We ran r2SCAN+SOC on Ta5MoN6 [P-6] (remark: doubtful) and found that its DOS within ~0.4 eV of E<sub>F</sub> is 0.276 states/eV per atom.